Simulation summary

Within HSE06 ΔSCF on r2SCAN+rVV10 geometries, a C atom (in a molecule with no bond to the surface; bonded to 3 H and O) of intact adsorbed MeOH on α-cristobalite SiO2(101) with 4.9 single silanols per nm² (coverage 0.61 per nm²) (remark: its lab check passed, but had no case like this) is found to have a C 1s BE (vs. E_vac of the adsorbate-free surface, one-point calibration to experiment) of 292.73 eV.
A C atom (in C2H5; bonded to 3 H and C; one of 2 alike) of the adsorbed product of the step ZnEt* → Zn* + Et* (earlier: ZnEt2 dissociates at its bond to Et) on bare Ru(0001) (coverage 0.99 per nm²) was studied in PBEsol ΔSCF on r2SCAN+rVV10 geometries (remark: its lab check passed, but had no case like this; the product may have lower forms), where its EB(C 1s) (EF = 0, calibrated to one experimental line) equals 284.61 eV.